| Formula | Space group | System | Functional | Remark | Result |
|---|---|---|---|---|---|
| La(SO₄)Cl(112̄) slab | P2₁/c, No. 14 | O-terminated, with O beneath | DFT (r2SCAN) | - | outer atoms move out from slab middle (O) -0.32 Å |
| GaAs | F-43m | Al migration by the interstitial mechanism, zinc-blende, charge +3 | hybrid DFT (HSE06) | - | migration barrier (in all three dimensions) 0.95 eV |
| AgBiS₂ | R3̄m, No. 166 | F_S defect, in the growth that favours it most | r²SCAN with HSE06 band edges | further charges may be stable | formation energy with Fermi level at valence band top (charge +1) 0.15 eV; formation energy with Fermi level at valence band top (charge -1) 2.18 eV |
| RhTaO4 | I41md | (101) surface, ending in half a plane of Rh over O, from the bulk band edges | hybrid DFT (HSE06) | - | ionization energy 6.7 eV |